Simulation summary

tetragonal BeAl2SiN4 (space group I-4)
functional: diffusion Monte Carlo on cohesion (with LDA's fixed nodes)
E_coh (DMC): 5.82 eV/atom

CsSi2O4(OH) (space group C2/m)
functional: diffusion Monte Carlo on cohesion (with LDA's fixed nodes)
E_coh (DMC): 5.55 eV/atom

BaSF (space group Cmce)
functional: diffusion Monte Carlo on cohesion (with LDA's fixed nodes)
E_coh (DMC): 4.81 eV/atom

C4H4N2 (space group Pnnm)
functional: diffusion Monte Carlo on cohesion (with LDA's fixed nodes)
E_coh (DMC): 4.90 eV/atom

K2MgF4 (space group I4/mmm)
functional: diffusion Monte Carlo on cohesion (with LDA's fixed nodes)
E_coh (DMC): 4.349 eV/atom

cubic dirubidium selenide
functional: diffusion Monte Carlo on cohesion (with LDA's fixed nodes)
E_coh (DMC): 2.67 eV/atom
experiment: cohesive energy 2.78 eV per atom (heats of formation)

orthorhombic Rb2LiAsO4 (space group Cmc21)
functional: diffusion Monte Carlo on cohesion (with LDA's fixed nodes)
E_coh (DMC): 4.17 eV/atom

orthorhombic SbSeI (antimony selenide iodide) (space group Pnma)
functional: diffusion Monte Carlo on cohesion (with LDA's fixed nodes)
E_coh (DMC): 2.476 eV/atom